HSE06 hybrid DFT run on C dangling bond (backed by three C, a C on a Si site of the top layer) with added O near the interface of SiO2 on the polar faces of 4H-SiC (model 4), interface 1 (SiO2 on the silicon face, (0001), of 4H-SiC), 1.1 Å into the 4H-SiC (remark: one site in one model; the defect moves or rebonds away from this site; this method missed its lab check) finished: isotropic C-13 hyperfine coupling of the atom with the most spin (charge state 0) = 93.1 MHz